DFT results

We ran HSE06 on r2SCAN geometries on an O atom (bonded to 2 Ga and 1 Zn; 3.84 Å from the defect) at an O vacancy (charge +2; the missing O was bonded to 1 In, 2 Ga and 1 Zn; nearest metals Ga at 2.2 Å, Ga at 2.2 Å, In at 2.3 Å, Zn at 2.7 Å and In at 3.3 Å) in InGaZnO4 (amorphous) (remark: such values missed their lab check; a learned potential made the glass) and found that its ¹⁷O NMR quadrupolar coupling parameter C_Q is 5.78 MHz.